MACE-MPA-0 (machine-learned potential) gives Ta4MnS8 in P6_3/mmc ([1-100], [11-20] shear strain component = +3%) (remark: not the ground state) an energy relative to the unstrained cell of 2.914 meV/atom and a shear stress of 1.704 GPa. DFT-LDA predicts that Sn2SSe in Pmn21 (+1% biaxial strain in the (010) plane) has an energy relative to the unstrained cell of 1.373 meV/atom and a mean in-plane stress, positive in tension of 0.878 GPa. PET-OMAD-S (machine-learned potential) gives MgZnO2 in Pmmn (uniaxial strain ∥ [001]: +1.2%) an energy relative to the unstrained cell of 1.067 meV/atom and a uniaxial stress, positive in tension of 2.952 GPa. MACE-MPA-0 (machine-learned potential) gives Na4Ag4Se2TeS in I4mm (uniaxial strain ∥ [100]: +0.8%) an energy relative to the unstrained cell of 0.127 meV/atom and a uniaxial stress, positive in tension of 0.222 GPa. PET-OMAD-S (machine-learned potential) gives TaTi3Si4 in Pmmm (+0.8% biaxial strain in the (001) plane) an energy relative to the unstrained cell of 1.049 meV/atom and a mean in-plane stress, positive in tension of 1.474 GPa. PBEsol+D3(BJ) gives beta-SbO2 (uniaxial strain ∥ [001]: -0.8%) an energy relative to the unstrained cell of 0.382 meV/atom and a uniaxial stress, positive in tension of -1.221 GPa. DFT (r2SCAN) gives a sheet of PtSSe (-3% in-plane biaxial strain) an energy relative to the unstrained cell of 24.95 meV/atom and a mean in-plane stress, positive in tension of -3.640 N/m. EAM (force field) gives TaNi2 in I4/mmm (+2.25% biaxial strain in the (100) plane) an energy relative to the unstrained cell of -1.294 meV/atom and a mean in-plane stress, positive in tension of -0.340 GPa. rSCAN gives zinc blende ZnTe (+1.6% biaxial strain in (001), no Poisson relaxation) an energy relative to the unstrained cell of 4.048 meV/atom and a mean in-plane stress, positive in tension of 1.674 GPa. vdW-DF2 gives Zn3GeO4 in R3m (+1.5% biaxial strain in the (0001) plane) an energy relative to the unstrained cell of 3.946 meV/atom and a mean in-plane stress, positive in tension of 2.865 GPa. PET-OMat-S (machine-learned potential) gives GeSb2Se2Te2 in R-3m (+3% biaxial strain in the (0001) plane, other dimensions held) an energy relative to the unstrained cell of 16.59 meV/atom and a mean in-plane stress, positive in tension of 2.808 GPa. CHGNet 0.3.0 (machine-learned potential) predicts that YO in F-43m (-1% biaxial strain in the (110) plane) has an energy relative to the unstrained cell of 0.465 meV/atom and a mean in-plane stress, positive in tension of -0.512 GPa. MACE-MPA-0+D3(BJ) (machine-learned potential) gives SnPtS4 in C2/m (biaxial ε∥ = -2%, (100) plane) an energy relative to the unstrained cell of 8.975 meV/atom and a mean in-plane stress, positive in tension of -3.510 GPa. DFT (PBE) predicts that MgZn3O4 in I-42m (+1.5% biaxial strain in the (001) plane, other dimensions held) has an energy relative to the unstrained cell of 4.127 meV/atom and a mean in-plane stress, positive in tension of 3.725 GPa. PET-OMat-S (machine-learned potential) predicts that Cd6HgTe7 in R3m (uniaxial strain ∥ [0001]: -3%) has an energy relative to the unstrained cell of 4.773 meV/atom and a uniaxial stress, positive in tension of -1.414 GPa. EAM (force field) predicts that L11 NiCu in R-3m (biaxial ε∥ = -1%, (0001) plane) has an energy relative to the unstrained cell of 2.495 meV/atom and a mean in-plane stress, positive in tension of -3.624 GPa. DFT-LDA predicts that CaZrC4 in P-1 (biaxial ε∥ = +1.2%, (001) plane) (remark: doubtful: it includes the strain energy of another functional's geometry) has an energy relative to the unstrained cell of 3.884 meV/atom. DFT (PBEsol) predicts that a sheet of InSbTe3 (+0.8% in-plane biaxial strain) has an energy relative to the unstrained cell of 0.610 meV/atom and a mean in-plane stress, positive in tension of 0.599 N/m. DFT (PBEsol) predicts that TaNbO5 in P2_1/m ([001], [010] shear strain component = +0.75%) has an energy relative to the unstrained cell of 0.050 meV/atom and a shear stress of 0.155 GPa. PBE+D3(BJ) predicts that WSSe in P-3m1 (+3% biaxial strain in (0001), no Poisson relaxation) has an energy relative to the unstrained cell of 26.08 meV/atom and a mean in-plane stress, positive in tension of 7.157 GPa. DFT (r2SCAN) predicts that BaCaNb2O6 in P4/mmm (uniaxial strain ∥ [100]: +0.75%) has an energy relative to the unstrained cell of 0.609 meV/atom and a uniaxial stress, positive in tension of 2.050 GPa. DFT (PBE) predicts that GaAlAsSb in P3m1 (under uniaxial strain of +1% in the [1-100] direction, other dimensions fixed) has an energy relative to the unstrained cell of 0.734 meV/atom and a uniaxial stress, positive in tension of 0.938 GPa. r2SCAN+D4 predicts that MgZnCl4 in C2/m (biaxial ε∥ = -0.8%, (100) plane) (remark: doubtful: it includes the strain energy of another functional's geometry) has an energy relative to the unstrained cell of 0.652 meV/atom. DFT (PBEsol) gives HgInAlTe4 in I-4 (under uniaxial strain of +2.4% in the [110] direction, other dimensions fixed) an energy relative to the unstrained cell of 2.874 meV/atom and a uniaxial stress, positive in tension of 1.238 GPa. rigid-ion Morse (force field) predicts that rutile GeO2 in P42/mnm (-3% biaxial strain in the (001) plane) has an energy relative to the unstrained cell of 29.35 meV/atom and a mean in-plane stress, positive in tension of -17.57 GPa. MACE-MPA-0 (machine-learned potential) gives CdZn4S4Se in R3m (under uniaxial strain of -3.6% in the [11-20] direction, other dimensions fixed) an energy relative to the unstrained cell of 9.090 meV/atom and a uniaxial stress, positive in tension of -3.787 GPa. DFT (PBE) gives Mg2GeSiO6 in R3 ([11-20], [0001] shear strain component = +3%) an energy relative to the unstrained cell of 2.291 meV/atom and a shear stress of 2.551 GPa. PET-OMat-S+D3(BJ) (machine-learned potential) gives YIn2GaO6 in R3 (uniaxial strain ∥ [1-100]: +2%) an energy relative to the unstrained cell of 2.451 meV/atom and a uniaxial stress, positive in tension of 3.209 GPa. PET-OMat-S (machine-learned potential) predicts that orthorhombic La2TiO5 (uniaxial strain ∥ [100]: -1%) has an energy relative to the unstrained cell of 0.529 meV/atom and a uniaxial stress, positive in tension of -1.082 GPa. rev-vdW-DF2 predicts that SnMoS4 in P-6m2 (+2.4% biaxial strain in (0001), no Poisson relaxation) (remark: doubtful) has an energy relative to the unstrained cell of 15.22 meV/atom. PBEsol+D3(BJ) gives C in Fd-3m (+3% biaxial strain in the (110) plane) an energy relative to the unstrained cell of 36.18 meV/atom and a mean in-plane stress, positive in tension of 33.83 GPa. PBE+D3(BJ) gives LaLuO3 in P3m1 (+1.5% biaxial strain in (0001), no Poisson relaxation) an energy relative to the unstrained cell of 7.006 meV/atom and a mean in-plane stress, positive in tension of 4.847 GPa.